Computed values

amorphous Si63N37 at 2.482 g/cm³; r2SCAN+rVV10 (remark: a learned potential made the glass; this method failed its lab check; its conductivities tend to be low); Allen-Feldman thermal conductivity (600 K) 1.03 W/(m K)